{"compound": "In2SnTe", "space_group": "I-42d", "method": "LDA (VWN)", "computed band gap [eV]": 0.0}
{"compound": "triclinic Si₂S₃Se", "space_group": "#2", "system": "P-1 order with 50% unlike pairs", "method": "r2SCAN+D4", "computed band gap [eV]": 3.0}
{"compound": "orthorhombic NaAcPb₂S₄", "space_group": "#66", "method": "DFT (PBEsol)", "computed band gap [eV]": 1.4}
{"compound": "triclinic C₄H₁₂F₄O₂Se₂Sn₂", "space_group": "#2", "system": "+2.4% uniaxial strain along [100], other dimensions held", "method": "ωB97X", "computed band gap [eV]": 9.2}
{"compound": "PbSnTeSe", "space_group": "Pmm2", "system": "-1.5% uniaxial strain along [100], other dimensions held", "method": "HSE06 hybrid DFT", "computed band gap [eV]": 0.2}
{"compound": "trigonal MgHg₂Te₃", "space_group": "#164", "method": "SCAN+rVV10", "computed band gap [eV]": 0.0}
{"compound": "WV2MoSe8", "space_group": "Cm", "system": "-0.8% biaxial strain in the (100) plane", "method": "r2SCAN+D3(BJ)", "computed band gap [eV]": 0.0}
{"compound": "orthorhombic InBPAs", "space_group": "#31", "method": "HSE06@PBE", "computed band gap [eV]": 0.9}
{"compound": "tetragonal scheelite bismuth vanadate", "system": "-3% uniaxial strain along [001], other dimensions held", "method": "HSE06 hybrid DFT", "computed band gap [eV]": 3.3}
{"compound": "triclinic C₁₀H₁₆N₂O₂", "space_group": "#2", "system": "at 0.5 GPa", "method": "evGW@r2SCAN", "computed band gap [eV]": 6.0}
{"compound": "monoclinic MgZnBiSbN₄", "space_group": "#7", "system": "+2% biaxial strain in the (001) plane, other dimensions held", "method": "DSH", "computed band gap [eV]": 1.8}
{"compound": "orthorhombic YScTi₂V₂Ir₄", "space_group": "#21", "system": "-1.5% biaxial strain in the (001) plane", "method": "HISS", "computed band gap [eV]": 0.0}